Simulation summary

formula  system  functional  remark  thermochemical threshold energy at 0 K [eV]
gas-phase electron-impact dissociative ionization BeCl$_2$ + e⁻ → Cl⁺ + BeCl + 2e⁻  -  ωB97M-V//ωB97X-D3(BJ)  not checked against measurements  18.65
gas-phase dissociative ionization e⁻ + HfCpMe2 → HfMe2 + Cp⁺ + 2 e⁻  -  r2SCAN-D4//ωB97X-D3(BJ)  not checked against measurements; the spin-orbit correction may lower a closed shell slightly too much  12.61
gas-phase ion-pair formation e⁻ + SnMe3(acac) → SnMe2(acac)⁺ + CH3⁻ + e⁻  acac: acetylacetonato  B2GP-PLYP-D3(BJ)//ωB97X-D3(BJ)  not checked against measurements  7.68
gas-phase dissociative ionization e⁻ + GeMe3Br → GeMe3⁺ + Br + 2 e⁻  -  r2SCAN-D4//ωB97X-D3(BJ)  not checked against measurements  10.22